Relaxed structures from a DFT study of the reaction AsH2C(CH3)3(g) → AsHC(CH3)3* + H* (dissociative adsorption; AsHC(CH3)3 goes to the Al atom and H to the Sb atom) at two bonded surface atoms (bare Al and bare Sb) on clean AlSb(110)

They can include metastable forms and reference structures, such as a clean host or a free molecule. Learned potentials proposed many of the starting structures, and made any amorphous part.

A slab (Al30AsC4H23Sb30), relaxed in r2SCAN+rVV10 with the first 24 atoms held:
88
Lattice="13.0637 0 0 0 12.3166 0 0 0 27.5" pbc="T T F"
H 2.177 3.626 6
H 6.532 3.626 6
H 10.886 3.626 6
H 2.177 9.784 6
H 6.532 9.784 6
H 10.886 9.784 6
H 0 0.912 6.114
H 4.355 0.912 6.114
H 8.709 0.912 6.114
H 0 7.071 6.114
H 4.355 7.071 6.114
H 8.709 7.071 6.114
Al 0 0 7.404
Al 4.355 0 7.404
Al 8.709 0 7.404
Sb 2.177 4.619 7.404
Sb 6.532 4.619 7.404
Sb 10.886 4.619 7.404
Al 0 6.158 7.404
Al 4.355 6.158 7.404
Al 8.709 6.158 7.404
Sb 2.177 10.777 7.404
Sb 6.532 10.777 7.404
Sb 10.886 10.777 7.404
Al 6.533 3.003 9.548
Al 2.181 9.158 9.546
Al 6.528 9.159 9.548
Al 10.887 9.157 9.546
Sb -0.001 1.466 9.604
Sb 4.355 1.466 9.604
Sb 8.71 1.464 9.605
Al 2.177 3.005 9.551
Al 10.886 3.005 9.55
Sb 0.001 7.623 9.607
Sb 4.355 7.617 9.609
Sb 8.708 7.624 9.606
Al 4.354 12.23 11.749
Al 8.71 12.222 11.747
Al 13.061 12.223 11.744
Sb 2.178 4.524 11.76
Sb 6.534 4.526 11.752
Sb 10.888 4.529 11.757
Al 0.004 6.077 11.759
Al 4.355 6.073 11.763
Al 8.709 6.078 11.757
Sb 2.177 10.677 11.755
Sb 6.529 10.675 11.761
Sb 10.887 10.67 11.758
Sb 0 1.491 13.898
Sb 4.353 1.504 13.902
Sb 8.709 1.495 13.898
Sb 0.008 7.638 13.937
Sb 4.353 7.611 13.933
Sb 8.704 7.643 13.934
Al 2.171 3.047 14.015
Al 6.533 3.049 14.001
Al 10.887 3.039 14.001
Al 2.196 9.183 13.999
Al 6.512 9.182 14.009
Al 10.89 9.184 14.011
Al 0.013 5.588 15.599
Al 8.706 5.592 15.587
Al 4.359 11.791 15.564
Al 8.739 11.788 15.565
Al 13.054 11.784 15.565
Al 4.345 5.803 15.884
Sb 6.529 4.323 16.337
Sb 2.175 10.522 16.335
Sb 6.55 10.535 16.339
Sb 2.179 4.308 16.36
Sb 10.887 4.322 16.357
Sb 10.894 10.494 16.361
H 4.63 8.729 17.823
As 4.199 7.295 17.971
H 2.782 7.519 18.427
H 6.952 6.275 18.7
H 6.866 7.979 19.184
H 5.029 4.685 19.264
C 6.591 6.961 19.469
C 5.089 6.822 19.688
C 4.707 5.388 20.035
H 3.629 5.277 20.174
H 7.112 6.718 20.4
H 4.849 8.829 20.502
C 4.608 7.796 20.758
H 3.532 7.721 20.922
H 5.197 5.103 20.971
H 5.109 7.561 21.703

A slab (Al30AsC4H23Sb30), relaxed in r2SCAN+rVV10 with the first 24 atoms held:
88
Lattice="13.0637 0 0 0 12.3166 0 0 0 27.5" pbc="T T F"
H 2.177 3.626 6
H 6.532 3.626 6
H 10.886 3.626 6
H 2.177 9.784 6
H 6.532 9.784 6
H 10.886 9.784 6
H 0 0.912 6.114
H 4.355 0.912 6.114
H 8.709 0.912 6.114
H 0 7.071 6.114
H 4.355 7.071 6.114
H 8.709 7.071 6.114
Al 0 0 7.404
Al 4.355 0 7.404
Al 8.709 0 7.404
Sb 2.177 4.619 7.404
Sb 6.532 4.619 7.404
Sb 10.886 4.619 7.404
Al 0 6.158 7.404
Al 4.355 6.158 7.404
Al 8.709 6.158 7.404
Sb 2.177 10.777 7.404
Sb 6.532 10.777 7.404
Sb 10.886 10.777 7.404
Al 2.178 3.003 9.545
Al 10.888 3.004 9.55
Al 2.183 9.158 9.548
Al 6.528 9.155 9.542
Al 10.884 9.157 9.545
Sb 0 1.463 9.605
Sb 4.355 1.466 9.603
Sb 8.71 1.467 9.603
Al 6.532 3.006 9.552
Sb 0.002 7.627 9.603
Sb 4.355 7.614 9.617
Sb 8.708 7.62 9.607
Sb 2.178 4.531 11.744
Sb 6.53 10.675 11.748
Al 4.355 12.229 11.747
Al 8.708 12.225 11.744
Al 13.058 12.217 11.745
Sb 6.534 4.526 11.762
Sb 10.894 4.529 11.756
Al 0.004 6.083 11.754
Al 4.357 6.077 11.782
Al 8.711 6.074 11.759
Sb 2.179 10.675 11.761
Sb 10.881 10.668 11.757
Sb 0 1.477 13.902
Sb 4.354 1.508 13.896
Sb 8.714 1.503 13.891
Sb 0.007 7.643 13.933
Sb 8.704 7.639 13.935
Al 2.166 3.039 13.976
Al 10.893 3.039 14.001
Al 6.535 3.051 14.015
Sb 4.354 7.617 13.962
Al 2.196 9.187 14.012
Al 6.517 9.184 13.991
Al 10.887 9.184 14.011
Al 8.751 11.793 15.549
Al 8.69 5.594 15.599
Al 13.057 5.587 15.582
Al 0.012 11.771 15.579
Al 4.362 11.796 15.555
Al 4.343 5.789 15.886
Sb 2.155 4.291 16.318
Sb 6.559 10.543 16.301
Sb 6.525 4.314 16.363
Sb 10.876 4.323 16.358
Sb 2.199 10.508 16.358
Sb 10.899 10.495 16.359
As 4.055 6.717 18.293
H 6.855 7.949 18.26
H 2.693 7.281 18.609
H 4.884 9.588 18.648
H 3.881 5.403 19.008
H 6.922 6.426 19.168
C 6.649 7.483 19.225
C 5.195 7.67 19.642
C 4.791 9.139 19.638
H 7.298 7.956 19.969
H 3.765 9.274 19.985
H 5.454 9.692 20.311
H 5.23 5.993 21.034
C 4.932 7.042 21.005
H 3.881 7.112 21.291
H 5.519 7.578 21.759
